Computed values

Task: estimate the HSE06 result for interstitial H near the interface of amorphous HfO2 on amorphous Al2O3 (1.9 Å into the amorphous Al2O3 from interface 2, bonded to 1 O at charge +1, bonded to 2 Hf at charge -1) (remark: one site in one model; a metastable level; the H stays a proton, with its electrons on the stack's own atoms; its depth differs with its charge; this method missed its lab check; includes rebonding).
Answer: energy of the vertical 0 → -1 charge transition level measured from the valence band edge of amorphous HfO2 5.36 eV, E_relax after vertical transition (0 → -1) 2.90 eV, energy of the vertical -1 → 0 charge transition level measured from the valence band edge of amorphous HfO2 0.13 eV, E_relax after vertical transition (-1 → 0) 2.33 eV and ΔQ (0/-1) 13.6 amu^½ Å

Q: What does HSE06 give for O vacancy near the amorphous HfO2/amorphous SiO2 interface (a-HfO2 side, 2.7 Å from interface 1, site with 3 Hf nearest neighbors) (remark: one site in one model; not converged with the cell's size; this method missed its lab check; includes rebonding)?
A: The energy of the vertical +1 → 0 charge transition level measured from the valence band edge of amorphous HfO2 is 5.29 eV, the E_relax after vertical transition (+1 → 0) is 0.92 eV, the energy of the vertical 0 → +1 charge transition level measured from the valence band edge of amorphous HfO2 is 3.06 eV, the E_relax after vertical transition (0 → +1) is 1.31 eV and the ΔQ (+1/0) is 17.9 amu^½ Å.